InAl4PSb4 (R3m) by MACE-MPA-0 (machine-learned potential) -> enthalpy of formation -0.17 eV atom⁻¹